Simulation summary

r²SCAN+rVV10 run on Hf0.5Zr0.5O2:Mg (Pca2₁, 3.12% cation-site substitution, 1.56% of O sites vacant for charge balance), (001) layer strained biaxially by +1%, random alloy modelled by a single Zr16Hf15MgO63 SQS, no domain walls, long axis as 1 and polarization direction as 3, fluorite taken as the nonpolar reference finished: clamped-ion e33 = 0.58 C m⁻², e33 (internal-strain contribution) = -2.24 C m⁻², clamped-ion elastic constant C33 = 424 GPa
PBEsol on HSE06 geometries run on 4H-SiC (space group P63mc), O on C's site next to a vacancy of Si, 4H polytype, charge 0, spin 1, on the hexagonal site of C and the quasi-cubic site of Si, about Cs symmetry, nucleus: Si with 4 C at 1.84 to 1.90 Å, 1.84 Å from the atom with the most spin, mean of 2 alike (remark: the isotropic part lacks core polarization) finished: Fermi-contact hyperfine coupling a for silicon-29 = 8.42 MHz, anisotropic part b of the silicon-29 hyperfine interaction (where A∥ = a + 2b) = -0.71 MHz
r2SCAN run on ZnO (P63mc) with Ge on 2.78% of the Zn sites (1.2×10²¹ cm⁻³), periodic array of neutral dopants, at the undoped r2SCAN lattice, no spin-orbit coupling (remark: not checked against measurements) finished: band velocity renormalization v/v_undoped at the Fermi surface (corrected for Brillouin-zone folding) = 0.99, unfolded spectral weight at the Fermi wave vector kF = 90 %, Ge contribution to the band at the Fermi level = 4.1 %, Fermi-surface band character from the original atom on the dopant site, before substitution = 1.2 %
PBE0-D3(BJ) run on the gas-phase reaction Cr(Me-amd)3 → Cr(Me-amd)2 + Me-amd, Me-amd: N,N'-dimethylacetamidinato (remark: not checked against measurements) finished: bond dissociation enthalpy at 298 K = 257.0 kJ/mol, reaction entropy at 298 K and 1 bar = 168 J/(mol K)
a collision-limit estimate on ωB97M-V//PBE0-D3(BJ) with Lindemann falloff run on gas-phase reaction TaF5 → TaF4 + F (remark: not checked against measurements) finished: upper-limit log10 k (k in s⁻¹) at 300 °C with 100 Pa of N2 as bath gas = -34.5
r²SCAN ΔSCF on r²SCAN+rVV10 geometries run on clean α-Al2O3(0001), F atom (bonded to C, and to Al of the surface) of intact adsorbed CHF3, adsorbed at an areal density of 0.73/nm² (remark: its lab check passed, but had no case like this) finished: F 1s BE (vs. E_vac of the adsorbate-free surface, one-point calibration to experiment) = 694.14 eV
r²SCAN-D4//ωB97X-D3(BJ) run on reaction SbCl2Br(g) + e⁻ → SbCl2⁺(g) + Br(g) + 2e⁻ (remark: not checked against measurements) finished: minimum energy thermochemically required for the reaction at 0 K = 11.19 eV
ωB97M-V//ωB97X-D3(BJ) run on gaseous Be(OH), name: hydroxoberyllium finished: energy of the optimised cation relative to the vertically ionised molecule = -0.20 eV, ΔE_relax (anion, neutral geometry → anion geometry) = -0.07 eV
PBEsol on r²SCAN geometries run on amorphous SiO2 between Ru(0001) electrodes with 1.1 more O per nm², model's 2 O atoms bonded to one Ru and one Si in the amorphous SiO2 in a stack (remark: atoms' shifts narrowly missed their lab check; one small model of the interface; the shift's zero is unsure by a few tenths of an eV) finished: average initial-state O 1s binding energy minus the mean value in the amorphous SiO2 layer 3–5.5 Å from the metal = -0.46 eV, lower end of the range of initial-state O 1s XPS shifts relative to the mean line 3 to 5.5 Å away from the metal in amorphous SiO2 = -0.60 eV, highest O 1s binding energy shift without final-state screening, with zero at the mean line in amorphous SiO2 at a distance of 3 to 5.5 Å from the metal = -0.33 eV
HSE06 run on an O vacancy holding one H in amorphous In-Ga-Zn oxide (In:Ga:Zn = 5:1:3), mean over 4 sites with 2 In + 2 Zn around the site, Fermi level at the conduction band minimum, against ½O2 and ½H2 (remark: a learned potential made the glass; not checked against measurements) finished: E_form, charge state +1 = 2.76 eV
r2SCAN run on tungsten disilicide (WSi2) (space group I4/mmm, No. 139), C11b, [100](001) shear, all other σij = 0 finished: linear-elastic shear modulus = 221 GPa
a collision-limit estimate on r²SCAN-D4//PBE0-D3(BJ) run on gas-phase reaction ZrHCl3 → ZrCl3 + H (remark: not checked against measurements) finished: log10 of an upper bound on the high-pressure rate constant in s⁻¹ at 200 °C = -14.8, log10 of an upper bound on the high-pressure rate constant in s⁻¹ at 300 °C = -9.4, log10 of an upper bound on the high-pressure rate constant in s⁻¹ at 400 °C = -5.6
PBE0-D3(BJ)/SMD//B3LYP-D4 run on aqueous cleavage of the Si-O bond of Si-OH at a corner of the cage Si4O6, whose other corners bear H (a cluster model of SiO2) by H3PO4, associative pathway, 3 additional explicit waters, etchant concentration 1 mol/L (remark: this method missed its lab check) finished: reactant-complex free energy at 25 °C, referenced to the free reactants = 9.2 kJ/mol, relative Gibbs energy of intermediate 1 (adduct, 25 °C, separated reactants = 0) = 29.3 kJ/mol, relative free energy of the second transition structure (H transfer) at 25 °C, with the sum of the isolated reactants set to zero = 37.5 kJ/mol, free energy of intermediate 2 (an adduct) with respect to the isolated reactants at 25 °C = 38.9 kJ/mol, Gibbs free energy of TS3 (Si-O bond cleavage) relative to the separated reactants at 25 °C = 50.0 kJ/mol, free energy of the product complex with respect to the isolated reactants at 25 °C = 28.3 kJ/mol
PBEsol run on beta-gallium oxide (space group C2/m, No. 12), Sb_{Ga} center, octahedral Ga site, +2 charge state finished: shortest Sb–O distance around Sb (×3) = 1.98 Å, harmonic antimony–oxygen stretch constant for the 3 closest oxygen atoms = 12.9 eV/Å², d(Sb–O) for the 4th nearest O atom = 2.01 Å, spring constant along the line from antimony to the 4th closest oxygen atom = 10.3 eV/Å², Sb–O distance (5th to 6th nearest O atoms) = 2.03 Å, bond-stretching force constant k between Sb and its 5th through 6th closest O atoms = 8.3 eV/Å²
PBEsol on HSE06 geometries run on alpha-gallium nitride, Co_{i} center, charge +1, spin 1, about C3v symmetry, nucleus: Ga with 4 N at 1.94 to 1.96 Å, 3.81 Å from the atom with the most spin, mean of 3 alike (remark: the isotropic part lacks core polarization) finished: isotropic hyperfine parameter a(⁶⁹Ga) = -1.12 MHz, anisotropic part (A∥ − a_iso)/2 of the ⁶⁹Ga hyperfine interaction = -0.42 MHz
r2SCAN run on nickel monosilicide (NiSi) (space group Pnma, No. 62), MnP prototype, b < a < c setting, isotropic in-plane tensile strain in (010), perpendicular direction free to relax finished: ε⊥ at biaxial strain ε∥ = 0.8% = -1.1 %, ε⊥ at biaxial strain ε∥ = 2% = -2.8 %, ε⊥ at biaxial strain ε∥ = 2.5% = -3.6 %, ε⊥ at biaxial strain ε∥ = 2.8% = -4.1 %, ε⊥ at biaxial strain ε∥ = 3% = -4.6 %, ε⊥ at biaxial strain ε∥ = 3.5% = -5.6 %
r2SCAN run on low-density amorphous InGaZnO4 (5.24 g/cm³), O atom (bonded to 3 In; 3.96 Å from the defect) at interstitial H (charge -1; as H on metal; nearest metals Zn at 1.8 Å, In at 1.9 Å, Zn at 2.7 Å, Ga at 2.7 Å and In at 2.8 Å) (remark: such values missed their lab check; a learned potential made the glass; usually not the lowest form at this charge; includes a lasting rearrangement of the glass) finished: ¹⁷O C_Q = 5.01 MHz, electric-field-gradient (EFG) asymmetry η = 0.52
ωB97M-V/C-PCM//B3LYP-D4 with no outer waters run on the aqueous equilibrium [Ga(H2O)6]³⁺ + F⁻ ⇌ [GaF(H2O)5]²⁺ + H2O (remark: the same calculation in ωB97M-V/SMD missed its lab check) finished: common logarithm of the equilibrium binding constant at 25 °C = 29.5
LC-ωPBE-D3(BJ)/SMD//B3LYP-D4 run on aqueous cleavage of the Hf-O bond of Hf(OH)3-OAl(OH)2(H2O) (a cluster model of doped or mixed HfO2) by HF2⁻, 3 extra explicit H2O, [etchant] = 1 M, incoming ligand coordinates to the metal first (remark: this method missed its lab check; includes the metal's uptake of water; the metal may hold too few waters; forms with a further bridge, which can be much lower, were left out) finished: free energy of the product complex with respect to the isolated reactants at 25 °C = -122.9 kJ/mol
HSE06 run on Al2O3 on cation-terminated In0.5Ga0.5As(001), Al atom (bonded to 5 O at 1.79 to 1.91 Å; 5.5 Å into the amorphous Al2O3 from the interface) in a stack (remark: one small model of the interface; the alloy is an ordered stand-in) finished: IAO atomic charge of aluminum in the electronic ground state = 1.31 e
RPBE on rescaled r²SCAN geometries run on one oxygen atom introduced into the amorphous W36Si14N50 structure, mean over cells, most stable site half filled in equilibrium with ideal triplet O2 gas (remark: not checked against measurements; a learned potential made the glass) finished: log10 of the gas pressure in bar at 25 °C = -105.6, log10 of the gas pressure in bar at 100 °C = -82.4, log10 of the gas pressure in bar at 400 °C = -41.5
r2SCAN run on La7Os4C9 (lanthanum osmium carbide) (space group C2/m, No. 12), r2SCAN-relaxed structure, b < c < a finished: resistivity scaling figure of merit ρλ (constant-λ approximation, from orientation-averaged σ) = 61.9 ×10⁻¹⁶ Ω m²
transition-state theory on r²SCAN+rVV10 run on bare Mo(110) surface, H2O adsorbed on a full inhibitor layer of butylphosphonic acid (bound by BuPO3H2 → PC4H10O3* + ½ H2; 5.9 per nm²), A = 1.54 nm², P = 10 Pa (remark: this method missed its lab check on layers' densities and losses; includes a rearrangement of the surface) finished: common logarithm of the fraction of sites occupied by the intact molecule at equilibrium at 250 °C, disregarding reactions = -8.1
r²SCAN+rVV10 run on Ti adatom on a freestanding 2H-MoS2 monolayer (remark: not checked against measurements) finished: binding energy of the free neutral atom to the sheet (positive if bound) = 3.07 eV